Calculations on Ba3Tm2O5Cl2 (space group I4/mmm) with r2SCAN (remark: 4f moments left out) yield a net magnetization of 0.00 μB per atom.
Calculations on tetragonal Mg2Ir2Al (space group I4/mmm) with r2SCAN yield a net magnetization of 0.00 μB per atom.
Calculations on TlSr2TaO6 (space group R3) with PBE yield a net magnetization of 0.00 μB per atom.
With LDA, we obtain for CaBe2Ge2-type NdNi2As2 (remark: 4f moments left out) a net magnetization of 0.00 μB per atom.
Calculations on tetragonal TaCo2Ni (space group P4/mmm) with r2SCAN yield a net magnetization of 0.22 μB per atom.
With r²SCAN+rVV10, we obtain for orthorhombic Y4Ni4I (space group Immm) a net magnetization of 0.00 μB per atom.
With r2SCAN, we obtain for monoclinic calcium monoaluminate (space group P2/m) a net magnetization of 0.00 μB per atom.
Calculations on Cd(IO3)2 (space group C2/c) with r2SCAN yield a net magnetization of 0.00 μB per atom.
With r2SCAN, we obtain for MgCdF4 (space group P2/c) a net magnetization of 0.00 μB per atom.
Calculations on hexagonal ThIr2H2 (space group P6/mmm) with r²SCAN+rVV10 yield a net magnetization of 0.00 μB per atom.
With r2SCAN, we obtain for cubic Ca2Pd6BH (space group Fm-3m) a net magnetization of 0.00 μB per atom.
With PBE, we obtain for MgCr2Ge2 (space group I4/mmm) a net magnetization of 0.00 μB per atom.